First-principles data

r²SCAN gives AgNpO$_8$Pb$_2$ (C2/m) an enthalpy of formation of -1.47 eV per atom. r²SCAN gives B$_2$Co$_3$Ta (Imma) an enthalpy of formation of -0.38 eV per atom. r²SCAN predicts that In$_6$O$_{12}$Sb (R$\bar{3}$) has an enthalpy of formation of -1.69 eV per atom. r²SCAN gives GeO$_{24}$P$_6$Ta$_3$ (R3) an enthalpy of formation of -2.55 eV per atom. r²SCAN predicts that C$_2$NO$_2$Y$_6$ (C2/m) has an enthalpy of formation of -1.78 eV per atom. r²SCAN predicts that CCrInMn (P$\bar{3}$m1) has an enthalpy of formation of -0.04 eV per atom. r²SCAN+rVV10 gives Ac$_4$AuI$_5$ (C2/m) an enthalpy of formation of -1.40 eV per atom. r²SCAN predicts that Na6ZrO5 (I4mm) has an enthalpy of formation of -2.07 eV per atom. r²SCAN gives GaSc$_4$Te$_3$ (P2/c) an enthalpy of formation of -1.17 eV per atom. r²SCAN gives AlFeNb (P$\bar{6}$2m) an enthalpy of formation of -0.18 eV per atom. r²SCAN predicts that AuCuPt$_2$ (R$\bar{3}$m) has an enthalpy of formation of -0.08 eV per atom. r²SCAN+rVV10 gives Ba$_2$LaS$_6$U (P2$_1$/c) an enthalpy of formation of -2.22 eV per atom. r²SCAN+rVV10 predicts that CsInTe$_3$Yb (Cmcm) has an enthalpy of formation of -1.20 eV per atom. r²SCAN gives Al$_3$AuLa$_4$ (P4/mmm) an enthalpy of formation of -0.48 eV per atom. r²SCAN predicts that Tm2Os3Ga10 (P4/mbm) has an enthalpy of formation of -0.49 eV per atom. r²SCAN predicts that HoPdZn (P$\bar{6}$2m) has an enthalpy of formation of -0.79 eV per atom.